First-principles data

When antifluorite Li₂Te (space group No. 225) is calculated with PBEsol, the lowest zone-center optical phonon frequency (negative if imaginary) is 259.5 1/cm, the mean κ_lat (T = 300 K) is 8.602 W/m·K and the average lattice thermal conductivity of the isotopically pure crystal at 300 K is 9.341 W/m·K.

When Al₂TaW (space group No. 123) is calculated with PBE, the lowest zone-center optical phonon frequency (negative if imaginary) is 72.72 1/cm.